Simulation summary

Task: estimate the DFT (PBEsol) result for O3PbSn [No. 167] (at p = 6 GPa).
Answer: enthalpy difference with respect to the Fd-3m structure -148.8 meV atom⁻¹